First-principles data

Br_Ru in the first atomic plane of stepped Ru(10-15), Br relaxes off the site; RPBE on rescaled rev-vdW-DF2 geometries (remark: the same calculation in rev-vdW-DF2 missed its lab check on pure metals); substitution energy (Br taken from gaseous HBr minus ½ H2, Ru returned to solid Ru): -1.14 eV; segregation energy (from the like site 3.9 Å deep, negative if this site is favored): -5.81 eV
H_Ni in NiSi(111) (Ni/Si-terminated, site depth 0.5 Å), axes b < a < c, H sits at the side of the vacancy, whose formation is included; BEEF-vdW on rescaled rev-vdW-DF2 geometries (remark: the same calculation in rev-vdW-DF2 missed its lab check on pure metals; metastable, as the impurity lies lower away from the site); substitution energy (H taken from gaseous ½ H2, Ni returned to ferromagnetic solid Ni): 1.41 eV; segregation energy (from the like site 4.0 Å deep, negative if this site is favored): -1.20 eV
In in place of one Sc atom 0.2 Å below the Al/Sc-terminated Al3Sc(111) surface, In relaxes off the site; BEEF-vdW on rescaled rev-vdW-DF2 geometries (remark: the same calculation in rev-vdW-DF2 missed its lab check on pure metals); substitution energy (In taken from gaseous InH3 minus 3/2 H2, Sc returned to solid Sc): -0.57 eV; segregation energy (from the like site 4.9 Å deep, negative if this site is favored): -2.08 eV
substitutional Br impurity at a lattice site 3.7 Å beneath the (100) surface of Rh; RPBE on rescaled rev-vdW-DF2 geometries (remark: the same calculation in rev-vdW-DF2 missed its lab check on pure metals); substitution energy (Br taken from gaseous HBr minus ½ H2, Rh returned to solid Rh): 3.56 eV